In experiments on LiI (Fm-3m), the zone-centre TO phonon is 144 cm⁻¹ (NaCl structure). According to rVV10, LiI [Fm3̄m, No. 225] has a TO phonon frequency at Γ of 130 cm-1.